Task: estimate the PBEsol result for the step along [1-12] on the (110) surface of cubic Cu (Fm-3m) (unreconstructed monolayer-high step modeled by a (11 9 -1) vicinal slab with 10.3 Å terraces, site-averaged over Cu having 7 neighbors within a radius of 3.03 Å).
Answer: atomic shift from the bulk-truncated position perpendicular to the vicinal plane (positive toward the vacuum) -0.09 Å, mean signed deviation of bond lengths from their bulk values -1.8 % and centroid of the occupied d-projected DOS with respect to EF -2.38 eV

Task: estimate the rev-vdW-DF2//r²SCAN+rVV10 result for the reaction O-H* + AlMe2(OiPr) → O-AlMe2* + iPrOH (AlMe2(OiPr) = isopropoxodimethylaluminium) at a full inhibitor layer of bis(dimethylamino)dimethylsilane (bound by SiMe2(NMe2)2 + H* → SiC4H12N* + C2H7N; 1.8 per nm²), less one molecule per cell, on amorphous Al2O3 film surface with an areal OH density of 7.2/nm² (1.11 nm² of surface per supercell) (remark: not checked against measurements; one patch of a glass that a learned potential made; the slab has a lower form).
Answer: transition-state energy relative to the separated reactants -1.45 eV, activation barrier from the adsorbed state 0.75 eV, TS energy on the inhibited surface relative to that on the uninhibited surface, each at its best site 0.71 eV, energy of the adsorbed products relative to the separated reactants -1.86 eV and reaction energy from the separated reactants to the separated products -0.94 eV

Task: estimate the detailed balance with unit sticking on optB88-vdW//rev-vdW-DF2 result for BHI2 adsorbed on Mo(110) (remark: the same calculation in rev-vdW-DF2 missed its lab check on binding energies; some starts fell apart, so it may be short-lived).
Answer: log₁₀ of the desorption rate coefficient in s⁻¹ at 200 °C 2.8, log₁₀ of the desorption rate coefficient in s⁻¹ at 300 °C 5.1 and log₁₀ of the desorption rate coefficient in s⁻¹ at 400 °C 6.8

Q: What does PBEsol ΔSCF on r²SCAN+rVV10 geometries give for a C atom (in CH3; bonded to 3 H, and to Ru of the surface; one of 2 alike) of reacted GaMe3 (split into CH3Ga (on Ru) and 2 × CH3 (on Ru)) on Ru(0001), with a quarter layer of O in hcp hollows (2×2) (coverage 0.99 per nm²) (remark: not checked against measurements; other products may be lower)?
A: The C 1s CLS (ref.: C bonded to 3 H and Ga in GaMe3 gas, WF of adsorbate-free surface added) is -1.79 eV.

Task: estimate the ωB97M-V//r²SCAN+rVV10 result for the reaction OH* + Hacac → acac* + H2O (Hacac = acetylacetone (enol)) on amorphous Ta2O5 with 4.7 OH per nm² (1.27 nm² cell) (remark: not checked against measurements; one patch of a glass that a learned potential made; the slab has a lower form).
Answer: energy of the adsorbed products relative to the separated reactants -1.14 eV, reaction energy from the separated reactants to the separated products -0.95 eV and by-product desorption energy 0.19 eV

Task: estimate the rev-vdW-DF2 result for NO adsorbed on the clean Pt(111) surface (molecular adsorption, coverage 0.94 nm⁻²).
Answer: d_min(N_ads-Pt_surf) 2.07 Å

Q: What does r²SCAN+rVV10 give for polar o-ZrO2 with 3.12% of the cations replaced by Sr and 1.56% of the O sites left vacant as compensation ((001) film, in-plane biaxial strain 0%, a single quasi-random Zr31SrO63 configuration)?
A: The cell volume per cation is 34.15 Å³, the avg. polar displacement of anions vs. ideal fluorite lattice sites is 0.281 Å and the average in-plane normal stress, (σ1 + σ2)/2, tension positive is 0.0 GPa.

Q: What does ωB97X-D3(BJ) give for gaseous GaH(OH)⁺ (singlet, cation of: hydrido(hydroxo)gallium)?
A: The zero-point vibrational energy is 0.533 eV.

Q: What does r2SCAN give for a Zn atom (bonded to 3 O and 1 H; to 4 O without the defect; 1.71 Å from the defect) at an O vacancy holding one H (charge +1; as H on metal; the missing O was bonded to 1 In, 1 Ga and 2 Zn; nearest metals Zn at 1.9 Å, Zn at 2.0 Å, Ga at 2.9 Å, Ga at 3.0 Å and In at 3.7 Å) in amorphous oxide with a metal composition of In:Ga:Zn = 4:2:3 (remark: such values missed their lab check; a learned potential made the glass; includes a lasting rearrangement of the glass)?
A: The QCC C_Q for Zn-67 is 23.3 MHz and the EFG tensor asymmetry is 0.32.

Task: estimate the r2SCAN result for W on Ni's site next to a vacancy of Ni in MnP-type NiSi (Pnma) (in the lowest form on its migration path) (remark: a rival form or path lies close; not checked against measurements).
Answer: relaxation volume 4.9 Å³

Q: What does ωB97X-D3(BJ) give for gaseous AlH3(thf)⁺ (doublet, cation of: trihydrido(tetrahydrofuran)aluminium)?
A: The minimum Al–H distance between central atom and ligand is 1.553 Å, the longest center-to-ligand Al–H distance is 1.675 Å, the Al–O distance is 1.814 Å, the smallest H–Al–H valence angle is 56 °, the maximum H-Al-H angle is 132 ° and the smallest angle subtended at aluminum by its hydrogen and oxygen neighbours is 106 °.

Task: estimate the DD-r²SCAN + one-dimensional multiphonon theory with HSE06 coupling result for the vacancy–Mn complex (V_Ga–Mn_Ga) in α-GaN (M_tot = 2 μ_B at q = -1, M_tot = 3 μ_B at q = -2) (remark: the spin is unsure; may be a broken-symmetry spin state; from an extrapolated curve; other routes probably dominate; such values missed their lab check badly, and real capture can be far faster).
Answer: σn (direct multiphonon, 300 K, q = -1) 2.2e-22 cm²